First-principles data

crystal; space group; case; functional; remark; result
fluorinated α-Al2O3(0001), with 10.2 F per nm²; -; reaction Al* + N2H4(g) → Al(N2H4)* at a top Al atom (originally bonded to 3 F and 3 O), in a rebuilt form of the surface, 1.37 nm² cell; rev-vdW-DF2//r2SCAN+rVV10; "not checked against measurements; the surface has many rebuilt forms, and lower ones may exist"; reaction energy of the ligand's uptake -2.48 eV
intermediate in the aqueous cleavage of the Ge-Ge bond of GeH2-Ge on an edge of a ten-atom cage cut from germanium and capped with H, as on a (100) face (a cluster model of germanium) by OH⁻; -; "3 further explicit waters, etchant at 1 mol/L, direct path with no adduct; at this point: with the bond broken and a new group on the center"; B3LYP-D4/C-PCM; -; "Ge-Ge distance (bond to the leaving group) 4.450 Å; Ge-O distance (new bond) 1.841 Å; angle between the new bond and the bond to the leaving group 42 degrees"
bare (1̄11) surface of monoclinic ZrO₂; -; Hf atom (bonded to 4 I, and to 2 O of the surface) of intact adsorbed HfI4, at a coverage of 0.75/nm²; r2SCAN ΔSCF on r2SCAN+rVV10 geometries; "its lab check passed, but had no case like this; its calibration, in a metal, may not carry over; less sure for a transition metal in a compound"; core-level Hf 4f7/2 binding energy (from the vacuum level of the adsorbate-free surface, calibrated to one measured line) 21.66 eV
reaction Ir(acac)3* → Ir(acac)2* + acac* on Ir(211) precovered with 1.1 acac per nm²; -; 1.82 nm² cell, acac: acetylacetonate; r2SCAN+rVV10//rev-vdW-DF2; "the same calculation in rev-vdW-DF2 missed its lab check on clean surfaces' barriers; DFT didn't follow the whole path"; activation barrier from the adsorbed reactant 1.28 eV
CoSi₂ (cobalt silicide); No. 225; O interstitial defect, non-ground-state low-energy site, O with CN 2 (Si), host Co off-site, d = 1.08 Å from nearest ideal Co site; PBEsol on rescaled r2SCAN geometries; not checked against measurements; "relative energy (above r2SCAN's most stable site, which has O next to 2 Si, host Co displaced off the lattice sites; without zero-point energy) 0.04 eV"
β-Si3N4(0001) with 6.0 NH2 and 6.0 NH per nm²; -; band of the antisymmetric N-H stretch of NH2 bonded to Si (one mode per cell) at the reacting site after the step N-H* + Hf(NEtMe)4 → N-Hf(NEtMe)3* + HNEtMe, 1.5 nm² cell; r2SCAN+rVV10; "not checked against measurements; the product may have lower forms"; infrared intensity (per cell, field normal to the surface) 0.2 km/mol
vapor-phase conversion of Ga(C₂H₅)₃ and CH₃ into Ga(CH₃CH)(C₂H₅)₂ and CH₄ by an abstraction mechanism; -; -; ωB97M-V//ωB97X-D3(BJ); -; "reaction enthalpy at 298 K -47.7 kJ/mol; Gibbs energy of reaction at 100 °C and 1 bar -48.3 kJ/mol; Gibbs energy of reaction at 200 °C and 1 bar -48.4 kJ/mol; Gibbs energy of reaction at 300 °C and 1 bar -48.3 kJ/mol; Gibbs energy of reaction at 400 °C and 1 bar -48.2 kJ/mol"
GaF3(01-12) at its fivefold site; -; reaction Ga* + 3 F* + 3 SiH4(g) → Ga vacancy + GaH3(g) + 3 SiH3F(g) at a top Ga atom (originally bonded to 5 F), 2.01 nm² cell; ωB97M-V//r2SCAN+rVV10; r2SCAN+rVV10 missed its lab check on which materials etch; overall reaction energy per atom removed 2.89 eV
interstitial B at the coincidence interface of Si-terminated CoSi2(111) with bcc Ta(110); -; one solute per 1.22 nm² of interface, lattice-matched at 5:8 surface cells with a 24.7° twist, mismatch strain of 0.5% and -1.5% taken up by Ta; DFT-r2SCAN; "this method missed its lab check; an idealized interface, with no sites tried inside the Ta; it's nearly two separate defects in one place; on the faces it's nearly two separate defects; the conductor would break within itself first"; "Rice-Wang change in the work of separation per solute atom (negative if embrittling) (solute on the Ta fracture surface) -0.25 eV; change in the work of separation per area (solute on the Ta fracture surface) -0.03 J/m²"
interstitial H near the interface of orthorhombic Hf0.5Zr0.5O2(100) on amorphous SiO2; -; 2.3 Å into the orthorhombic Hf0.5Zr0.5O2 from interface 1, bonded to 1 O at charge +1, bonded to 1 Si at charge -1; DFT-HSE06; "one site in one model; a metastable level; the H stays a proton, with its electrons on the stack's own atoms; its depth differs with its charge; this method missed its lab check; includes rebonding"; "vertical level above valence band of orthorhombic Hf0.5Zr0.5O2 (charge 0 to +1) 3.62 eV; relaxation energy after the vertical transition (charge 0 to +1) 1.62 eV; mass-weighted displacement ΔQ between the charge states (+1/0) 8.2 amu^½ Å"
SiH₃N(CH₃)₂(ads) on Si-terminated t-MoSi₂(112) (I precoverage = 5.6 nm⁻²); -; lateral cell area: 1.24 nm²; rev-vdW-DF2; "the surface itself rearranges; the layer rearranges into a higher form than its reference, and a lower one may exist; the search may have missed a lower arrangement of the layer"; "shortest bond from adsorbate N to surface Si 1.99 Å; C-N bond length within the adsorbate 1.50 Å; N-Si bond length within the adsorbate 1.85 Å; longest Si-H bond length within the adsorbate 1.49 Å"
interstitial N at the Σ5 (310)[001] symmetric tilt grain boundary in θ-CuAl2; -; 1.1 solute atoms per nm²; LAK + Landauer transport; "the same calculation in r2SCAN missed its lab check on pure metals' clean boundaries; may include another fault beside the boundary; may not be converged"; "specific resistance added to the clean boundary's 0.2 fΩ m²; specific resistance 0.724 fΩ m²; mean electron reflection probability 39.7 %; Landauer conductance per area 0.5483 ×10¹⁵ S/m²"
diamond cubic Si; No. 227; pair made of substitutional Bi and a Cl interstitial defect, net spin moment: 0 μB for charge +2, 1 μB for charge +1; HISS; "one charge is never the lowest (negative U); the pair isn't bound at some charges"; "mass-weighted displacement ΔQ between the charge states (+2/+1) 2.49 amu^½ Å; largest displacement of an atom between the charge states (+2/+1) 0.35 Å"
ZrO2/SiO2 on Si(001); -; "Si atom (bonded to 1 H at 1.48 Å, 2 O at 1.62 to 1.63 Å and 1 Si at 2.38 Å; bonded to the added H; 0.2 Å into the amorphous SiO2 from the Si/SiO2 interface at the channel's upper face) at interstitial H (charge 0; spin moment 1 μB; 1.3 Å into the amorphous SiO2 from the Si/SiO2 interface at the channel's upper face) in a stack"; PBEsol ΔSCF on HSE06 geometries; "atoms' shifts narrowly missed their lab check; one small model of the interface; the frozen core made Si's shifts 12% too large in test molecules; includes this model's interface dipole"; "initial-state part of the Si 2p shift (relative to the mean line inside the Si without the defect) 0.78 eV; final-state (screening) part of the Si 2p shift (relative to the mean line inside the Si without the defect) 0.94 eV"
N-vacancy–2F complex near the interface of a Si₃N₄ overlayer on the polar GaN faces; -; a-Si₃N₄/GaN(0001̄) N-face, interface 2, 1.4 Å into the a-Si₃N₄; DFT-HSE06; one site in one model; net spin moment (charge state -1) 0.00 μB
bare Cu(111); -; "C atom (bonded to 3 H and N; one of 6 alike) of intact adsorbed Sb(NMe2)3, coverage 1.14 per nm²"; r2SCAN ΔSCF on r2SCAN+rVV10 geometries; not checked against measurements; "core-level C 1s binding-energy shift (relative to C bonded to 3 H and N in gaseous Sb(NMe2)3, after adding the adsorbate-free surface's work function) -1.10 eV; initial-state part of the C 1s shift (relative to C bonded to 3 H and N in gaseous Sb(NMe2)3, after adding the adsorbate-free surface's work function) 1.08 eV; final-state (screening) part of the C 1s shift (relative to C bonded to 3 H and N in gaseous Sb(NMe2)3, after adding the adsorbate-free surface's work function) -2.18 eV"